Computed values

At the PBEsol level, Ba2 Cu1 Ge6 Ir1 [Amm2] shows a lowest optical-branch frequency at the BZ center (negative for an imaginary mode) of 79.37 1/cm. At the MACE-MPA-0 (machine-learned potential) level, MoPt2Au2 [P-3m1] (+2% uniaxial strain along [1-100], other dimensions held) shows a lowest optical-branch frequency at the BZ center (negative for an imaginary mode) of 21.99 1/cm. At the r2SCAN level, Ge2 Hf1 [Cmcm] (-2% strain applied along the [001] axis) shows a lowest optical-branch frequency at the BZ center (negative for an imaginary mode) of 74.95 1/cm. According to PBEsol, Pt1 S1 [P4₂/mmc] (-2.4% biaxial strain in (110), no Poisson relaxation) has a lowest optical-branch frequency at the BZ center (negative for an imaginary mode) of 107.1 1/cm.